ZrSiC₂ in #156, P3m1 order with 38% unlike pairs
functional: PBEsol
energy difference ΔE with respect to the P63mc ordered configuration: -14.06 meV per atom